First-principles data

According to rev-vdW-DF2, the band of the skeletal bend at C bonded to O and Ru (mixed with the skeletal bend at C bonded to three C and Ru; skeletal bend at Ru bonded to six C and O; the 3rd highest in wavenumber of 3 such; one mode per cell) at the reacting site after the step Ru(dmbd)(CO)3 → Ru(dmbd)(CO)2* + CO (dmbd = 2,3-dimethylbutadiene) on hydroxylated α-Al2O3(0001) with a bridging OH density of 15.3 nm⁻² (in-plane cell area of 1.4 nm²) (remark: not checked against measurements; the product may have lower forms; less sure, as it couples to atoms that were held) has an infrared intensity (per cell, field normal to the surface) of 0.0 km/mol.